DFT results

Compound, Symmetry, Theory, Result
NbPd₃In₂, "P4/mmm, tetragonal", r²SCAN, solar absorptance of a flat surface 37 %; plasmonic figure of merit −ε′/ε″ at 633 nm 0.05; R(633 nm) 45 %; visible light transmission (VLT) at 10 nm film thickness 29 %; polarised reflectance contrast ΔR at 633 nm 5 points; ratio of the two largest principal plasma energies (smaller/larger) 1
BaIn₃Ge, "I4mm, tetragonal", r²SCAN, solar absorptance of a flat surface 37 %; plasmonic figure of merit −ε′/ε″ at 532 nm 0.32; R(532 nm) 64 %; visible light transmission (VLT) at 10 nm film thickness 16 %; polarised reflectance contrast ΔR at 532 nm 2 points
YCoGa₅, "P4/mmm, tetragonal", r²SCAN, solar absorptance of a flat surface 41 %; plasmonic figure of merit −ε′/ε″ at 250 nm 0.55; R(250 nm) 54 %; visible light transmission (VLT) at 10 nm film thickness 15 %; polarised reflectance contrast ΔR at 250 nm 3 points; ratio of the two largest principal plasma energies (smaller/larger) 1
beta-copper(I) antimonide, -, r²SCAN, solar absorptance of a flat surface 35 %; plasmonic figure of merit −ε′/ε″ at 555 nm 0.34; R(555 nm) 68 %; visible light transmission (VLT) at 10 nm film thickness 10 %; polarised reflectance contrast ΔR at 555 nm 0 points; ratio of the two largest principal plasma energies (smaller/larger) 1
BaYNi₄P₄, "P4/mmm, tetragonal", r²SCAN, solar absorptance of a flat surface 46 %; plasmonic figure of merit −ε′/ε″ at 800 nm 0.74; R(800 nm) 61 %; visible light transmission (VLT) at 10 nm film thickness 40 %; polarised reflectance contrast ΔR at 800 nm 11 points
YRe₂SiC, "Cmcm, orthorhombic", r²SCAN, solar absorptance of a flat surface 43 %; plasmonic figure of merit −ε′/ε″ at 532 nm 0.20; R(532 nm) 55 %; visible light transmission (VLT) at 10 nm film thickness 24 %; polarised reflectance contrast ΔR at 532 nm 11 points; ratio of the two largest principal plasma energies (smaller/larger) 0.57
BaRhSi3, I4mm, r²SCAN, solar absorptance of a flat surface 39 %; plasmonic figure of merit −ε′/ε″ at 633 nm 0.60; R(633 nm) 59 %; visible light transmission (VLT) at 10 nm film thickness 38 %; polarised reflectance contrast ΔR at 633 nm 31 points; average interband ε2 from 800 to 2500 nm 50.5
LuNiGa2, Cmcm, r²SCAN, solar absorptance of a flat surface 44 %; plasmonic figure of merit −ε′/ε″ at 633 nm 0.12; R(633 nm) 60 %; visible light transmission (VLT) at 10 nm film thickness 24 %; polarised reflectance contrast ΔR at 633 nm 7 points; ratio of the two largest principal plasma energies (smaller/larger) 0.79
Rb₃Au₇, "Cmmm, orthorhombic", r²SCAN, solar absorptance of a flat surface 56 %; plasmonic figure of merit −ε′/ε″ at 633 nm 0.00; R(633 nm) 33 %; visible light transmission (VLT) at 10 nm film thickness 42 %; polarised reflectance contrast ΔR at 633 nm 26 points; ratio of the two largest principal plasma energies (smaller/larger) 0.60
D023 Cu₃Zn, -, r²SCAN, solar absorptance of a flat surface 16 %; plasmonic figure of merit −ε′/ε″ at 300 nm 0.28; R(300 nm) 46 %; visible light transmission (VLT) at 10 nm film thickness 51 %
Heusler ScPd₂Al, "Fm-3m, cubic", r²SCAN, solar absorptance of a flat surface 38 %; plasmonic figure of merit −ε′/ε″ at 633 nm 1.00; R(633 nm) 61 %; visible light transmission (VLT) at 10 nm film thickness 55 %
InTe, P63/mmc, r2SCAN+rVV10, solar absorptance of a flat surface 52 %; plasmonic figure of merit −ε′/ε″ at 1064 nm 0.24; R(1064 nm) 46 %; visible light transmission (VLT) at 10 nm film thickness 29 %; polarised reflectance contrast ΔR at 1064 nm 21 points
Ni₆SiTe₂, "I4mm, tetragonal", r²SCAN, solar absorptance of a flat surface 39 %; plasmonic figure of merit −ε′/ε″ at 633 nm 0.50; R(633 nm) 62 %; visible light transmission (VLT) at 10 nm film thickness 33 %; polarised reflectance contrast ΔR at 633 nm 2 points
CuAs₂, "Pa-3, cubic", r²SCAN, solar absorptance of a flat surface 31 %; plasmonic figure of merit −ε′/ε″ at 633 nm 0.44; R(633 nm) 69 %; visible light transmission (VLT) at 10 nm film thickness 13 %; polarised reflectance contrast ΔR at 633 nm 0 points; average interband ε2 from 800 to 2500 nm 47.9
ScPt2Zn, Fm-3m, r²SCAN, solar absorptance of a flat surface 30 %; plasmonic figure of merit −ε′/ε″ at 633 nm 1.40; R(633 nm) 72 %; visible light transmission (VLT) at 10 nm film thickness 52 %; polarised reflectance contrast ΔR at 633 nm 0 points; ratio of the two largest principal plasma energies (smaller/larger) 1
PdAs2, Pa-3, r²SCAN, solar absorptance of a flat surface 42 %; plasmonic figure of merit −ε′/ε″ at 633 nm 0.00; R(633 nm) 58 %; visible light transmission (VLT) at 10 nm film thickness 13 %
HfSI, "P4₂/mmc, tetragonal", r2SCAN+rVV10, solar absorptance of a flat surface 63 %; plasmonic figure of merit −ε′/ε″ at 633 nm 0.00; R(633 nm) 25 %
Sr₂AgZn₃, "Imm2, orthorhombic", r²SCAN, solar absorptance of a flat surface 26 %; plasmonic figure of merit −ε′/ε″ at 300 nm 0.11; R(300 nm) 27 %; visible light transmission (VLT) at 10 nm film thickness 46 %
CaIrSn₂, "Cmcm, orthorhombic", r²SCAN, solar absorptance of a flat surface 48 %; plasmonic figure of merit −ε′/ε″ at 633 nm 0.00; R(633 nm) 45 %; visible light transmission (VLT) at 10 nm film thickness 29 %; polarised reflectance contrast ΔR at 633 nm 10 points; average interband ε2 from 800 to 2500 nm 22.3
Ca₂MgTl₃, "P4/mmm, tetragonal", r²SCAN, solar absorptance of a flat surface 23 %; plasmonic figure of merit −ε′/ε″ at 300 nm 0.84; R(300 nm) 58 %; visible light transmission (VLT) at 10 nm film thickness 47 %
BaIr2P2, I4/mmm, r²SCAN, solar absorptance of a flat surface 56 %; plasmonic figure of merit −ε′/ε″ at 800 nm 0.00; R(800 nm) 41 %; visible light transmission (VLT) at 10 nm film thickness 40 %; polarised reflectance contrast ΔR at 800 nm 2 points; ratio of the two largest principal plasma energies (smaller/larger) 1
ScAl₂B₆, "P6/mmm, hexagonal", r²SCAN, solar absorptance of a flat surface 45 %; plasmonic figure of merit −ε′/ε″ at 555 nm 0.00; R(555 nm) 48 %; visible light transmission (VLT) at 10 nm film thickness 35 %; polarised reflectance contrast ΔR at 555 nm 13 points; ratio of the two largest principal plasma energies (smaller/larger) 0.50
Sr2GeSiC6, P-6m2, r²SCAN, solar absorptance of a flat surface 42 %; plasmonic figure of merit −ε′/ε″ at 800 nm 0.82; R(800 nm) 57 %; visible light transmission (VLT) at 10 nm film thickness 45 %; polarised reflectance contrast ΔR at 800 nm 48 points
MgPdAl, Pnma, r²SCAN, solar absorptance of a flat surface 27 %; plasmonic figure of merit −ε′/ε″ at 633 nm 1.08; R(633 nm) 74 %; visible light transmission (VLT) at 10 nm film thickness 32 %; polarised reflectance contrast ΔR at 633 nm 4 points
SrSn₄, "Cmcm, orthorhombic", r²SCAN, solar absorptance of a flat surface 24 %; plasmonic figure of merit −ε′/ε″ at 350 nm 1.14; R(350 nm) 69 %; visible light transmission (VLT) at 10 nm film thickness 21 %; polarised reflectance contrast ΔR at 350 nm 12 points
CaInAl, "P6₃mc, hexagonal", r²SCAN, solar absorptance of a flat surface 42 %; plasmonic figure of merit −ε′/ε″ at 300 nm 1.09; R(300 nm) 66 %; visible light transmission (VLT) at 10 nm film thickness 12 %; polarised reflectance contrast ΔR at 300 nm 13 points
TaMoPt4, Pmmm, r²SCAN, solar absorptance of a flat surface 38 %; plasmonic figure of merit −ε′/ε″ at 633 nm 0.00; R(633 nm) 58 %; visible light transmission (VLT) at 10 nm film thickness 14 %
ScPtZn, "Pnma, orthorhombic", r2SCAN+rVV10, solar absorptance of a flat surface 39 %; plasmonic figure of merit −ε′/ε″ at 633 nm 0.02; R(633 nm) 54 %; visible light transmission (VLT) at 10 nm film thickness 25 %; polarised reflectance contrast ΔR at 633 nm 11 points
Ca2Mg3Zn, P63/mmc, r²SCAN, solar absorptance of a flat surface 24 %; plasmonic figure of merit −ε′/ε″ at 555 nm 1.48; R(555 nm) 75 %; visible light transmission (VLT) at 10 nm film thickness 36 %; polarised reflectance contrast ΔR at 555 nm 7 points; ratio of the two largest principal plasma energies (smaller/larger) 0.86
CaZn₄Ga₂Ge₂, "P4/mmm, tetragonal", r²SCAN, solar absorptance of a flat surface 28 %; plasmonic figure of merit −ε′/ε″ at 633 nm 0.42; R(633 nm) 66 %; visible light transmission (VLT) at 10 nm film thickness 14 %
LiCu₂O₃, "Pmmn, orthorhombic", r²SCAN, solar absorptance of a flat surface 59 %; visible light transmission (VLT) at 200 nm film thickness 0.0 %; ratio of the two largest principal plasma energies (smaller/larger) 0.21; R(555 nm) 38 %; plasmonic figure of merit −ε′/ε″ at 555 nm 0.00; polarised reflectance contrast ΔR at 555 nm 24 points
CaPd₃P, "P4/nmm, tetragonal", r²SCAN, solar absorptance of a flat surface 47 %; plasmonic figure of merit −ε′/ε″ at 532 nm 0.12; R(532 nm) 52 %; visible light transmission (VLT) at 10 nm film thickness 26 %; polarised reflectance contrast ΔR at 532 nm 19 points